Computed values

Bi2GeO5 (space group Pnma) by HSE06 → theoretical least direct gap 4.17 eV, theoretical band gap with spin-orbit coupling 3.24 eV, theoretical least direct gap with spin-orbit coupling 3.82 eV [expt.: Bi2GeO5 (orthorhombic, Cmc21): optical gap 3.35 eV (powder, nanostructure, from absorption edge near 370 nm, nanosheet microflowers, UV-vis diffuse reflectance)]
YCu3S3 (space group P-31m) by HSE06 → theoretical least direct gap 2.51 eV, theoretical band gap with spin-orbit coupling 2.24 eV [expt.: YCu3S3 (trigonal, P-3): band gap 1.78 eV (conductivity)]
Y4CoCr3O12 (space group P-1) by HSE06 → theoretical least direct gap 3.26 eV
C12H9BrN2 (space group P-1) by HSE06 → theoretical least direct gap 2.07 eV, theoretical band gap with spin-orbit coupling 1.99 eV
BaAgCuS2 (space group Cmme) by HSE06 → theoretical least direct gap 2.42 eV, theoretical band gap with spin-orbit coupling 2.09 eV
InAl2Cl8 (space group C2/m) by HSE06 → theoretical least direct gap 1.21 eV
C4H14B5NO11 (space group P-1) by HSE06 → theoretical least direct gap 7.02 eV, theoretical band gap with spin-orbit coupling 7.02 eV
Mg2CrO4 (space group C2/c) by HSE06 → theoretical least direct gap 2.52 eV
MgFeO(PO4) (space group Cc) by HSE06 → theoretical least direct gap 3.57 eV
Li2ZnCl4 (space group Pnma) by r²SCAN → theoretical least direct gap 5.44 eV
Sr4N2S (space group Cmcm) by HSE06 → theoretical least direct gap 1.57 eV, theoretical band gap with spin-orbit coupling 1.32 eV
Ba2CuAs2 (space group C2/m) by HSE06 → theoretical least direct gap 0.38 eV, theoretical band gap with spin-orbit coupling 0.38 eV, theoretical least direct gap with spin-orbit coupling 0.38 eV